crystal  system  functional  remark  energy of the heaped or upright form less the flat-lying form [eV]
supported nickel cluster of 5 atoms on uncovered CoSi2(111) (Si-Co-Si trilayer-terminated)  before reaction with the surface  r²SCAN+rVV10  this method missed its lab check; a larger cell may hold a lower, longer shape; rests on an intact structure that is metastable against reacting with the surface; the flat form isn't level  2.80